At the HISS level, the (010) surface plane of BaPd2SnSb in P21/m (4.7-Å-thick slab) shows a calculated band gap Eg of 0.00 eV.
According to HSE06+D3(BJ), an isolated sheet of ordered W0.6Mo0.4S2 in Cm (2-layer) has a calculated band gap Eg of 1.74 eV.
At the DFT-HSE06 level, the (11-20) surface of InAl3BAs5 in R3m (5.9 Å film) shows a calculated band gap Eg of 0.61 eV.
According to HSEsol, Ni6Au2Sn7Pb5 in Pm has a calculated band gap Eg of 0.00 eV.
According to DFT-HSE06, the (110) surface of TiTaCo2 in P4/mmm (8.0 Å film) has a calculated band gap Eg of 0.00 eV.
According to DFT-r2SCAN, the (001) surface plane of Li3Ba2NbN4 in C2/c (19.1-Å-thick slab) has a calculated band gap Eg of 2.01 eV.
At the GW (G0W0@PBE) level, rock salt sodium bromide in Fm-3m shows a calculated band gap Eg of 6.74 eV. When NaBr (Fm-3m) is measured, the band gap is 7.5 eV (rock-salt, approximate).
At the DFT-r2SCAN level, MgHfPt2As2 in I-42d shows a calculated band gap Eg of 0.00 eV.
At the DFT-r2SCAN level, CaPtPdGa2 in P4/nmm shows a calculated band gap Eg of 0.00 eV.
At the DFT-HSE06 level, ZrPb in Pnma shows a calculated band gap Eg of 0.00 eV.
At the DFT-HSE06 level, an isolated sheet of ordered GeS0.5Te0.5 shows a calculated band gap Eg of 1.04 eV.
According to SCAN0, ordered RhAsTe0.5Se0.5 in P21 has a calculated band gap Eg of 1.88 eV.
At the LAK level, the (001) surface plane of SnO2 (stannic oxide) in Fd-3m (4.5-Å-thick slab) shows a calculated band gap Eg of 1.79 eV. Experiment gives SnO2 (P42/mnm) a band gap of 3.7 eV (n-type).
According to DFT-HSE06, a thin film exposing the (001) face of Ta3Mo (slab thickness ca. 11 Å, Miller indices {332} in the underlying cubic lattice, W substitution at the outermost Ta positions) has a calculated band gap Eg of 0.00 eV.
According to DFT-HSE06, the (110) surface of Y3ScIn4 in P4/mmm (5.1 Å film) has a calculated band gap Eg of 0.00 eV.
At the PBEsol+DMFT level, δ′-dititanium nitride in I41/amd shows a calculated band gap Eg of 0.00 eV.
According to DFT-HSE06, a thin film exposing the (100) face of BaPtAuBi2 (about 10 Å thick, orientation given in the ordered crystal's axes, with antimony in place of the outermost bismuth) has a calculated band gap Eg of 0.00 eV.
According to DFT-r2SCAN, the (100) surface plane of VFePtPd in I-4m2 (5.6-Å-thick slab) (remark: doubtful) has a calculated band gap Eg of 0.00 eV.
At the HSE12 level, the (100) surface plane of InGa2As2Sb in I-4m2 (8.4-Å-thick slab) shows a calculated band gap Eg of 1.46 eV.
At the DFT (LDA) level, NiAs-type VS in P63/mmc shows a calculated band gap Eg of 0.00 eV.
At the DFT (LDA) level, a sheet of Ag2WSe4 in I-42m (1 layer) shows a calculated band gap Eg of 1.15 eV.
According to DFT-r2SCAN, Ag2ZnGeSe4 in C2 has a calculated band gap Eg of 0.65 eV.
According to DFT-HSE06, the (010) surface of CaZnAs in C2/m (8.4 Å film) has a calculated band gap Eg of 0.96 eV.
At the DFT-HSE06 level, the (100) surface of PtGeS in Pca21 (8.8 Å film) shows a calculated band gap Eg of 0.47 eV.
At the DFT-HSE06 level, Rb3As2 in C2/c shows a calculated band gap Eg of 0.00 eV.
At the HISS level, the (11-20) surface plane of ordered In0.25Ga0.75P0.75As0.25 in R3m (4.0-Å-thick slab) shows a calculated band gap Eg of 2.72 eV.
According to DFT-r2SCAN, ScTe (scandium monotelluride) in P4/nmm has a calculated band gap Eg of 0.00 eV.
At the HSEsol level, the (11-20) surface of CsLaTe2 in R-3m (11.7 Å film) shows a calculated band gap Eg of 2.00 eV.
According to DFT-HSE06, LaAuSn in F-43m has a calculated band gap Eg of 0.35 eV.
According to HISS+SOC, the (010) surface of ScBi3Se6 in P21/m (6.0 Å film) has a calculated band gap Eg of 1.27 eV.
At the DFT-HSE06 level, a thin film exposing the (100) face of Co3Pt4Ni2 (about 8 Å thick, orientation given in the ordered crystal's axes, with copper in place of the outermost platinum) shows a calculated band gap Eg of 0.00 eV.
According to HSE03, the (110) surface of NiAu3 in P4/mmm (6.1 Å film) has a calculated band gap Eg of 0.00 eV.